Calculated properties

PbBa2AsP (space group P21/m, No. 11)
functional: r²SCAN+rVV10
electric field gradient Vzz at P: 7.17 ×10²¹ V/m²
quadrupole asymmetry parameter for phosphorus: 0.12

CaBaLi2As2 (space group P-3m1, No. 164)
functional: r2SCAN
average electron effective mass: 0.49 m_0

Pt6BaB4 (space group P-3m1, No. 164)
functional: r2SCAN
⟨ε2^inter⟩ (800–2500 nm): 9.7

AgCu3La3 (space group C2/m, No. 12)
functional: r2SCAN
n(La 5d) per atom summed over filled states: 2.3
centre of gravity of the occupied La 5d states with respect to the Fermi energy: -1.71 eV
n(La 4f) per atom summed over filled states: 0.1
centre of gravity of the occupied La 4f states with respect to the Fermi energy: -1.59 eV
n(Cu 3d) per atom summed over filled states: 9.7
centre of gravity of the occupied Cu 3d states with respect to the Fermi energy: -3.06 eV